HSE06 predicts that an As vacancy close to the interface between Al$_2$O$_3$ and the cation-terminated (001) surface of In$_{0.5}$Ga$_{0.5}$As (4.9 Å into the In0.5Ga0.5As from interface 1, the upper cation-terminated (001) face of In0.5Ga0.5As against Al2O3, at a site bonded to 2 Ga + 2 In) (remark: one site in one model; the defect moves or rebonds away from this site) has a spin-only total magnetic moment of the supercell, charge state -3 of 0.00 μ_B and a shortest Ga-In distance across the vacancy in charge state -3 of 2.63 angstrom.